crystal, case, theory, remark, spread (1σ) across sites of the vertical defect level above Ev for charge -1 to 0 [eV]
a-O₀.₇₁₄₃Ta₀.₂₈₅₇, lutetium-for-tantalum substitution, HSE06, this method missed its lab check; a learned potential made the glass; only 2 of 6 sites gave a value, 0.03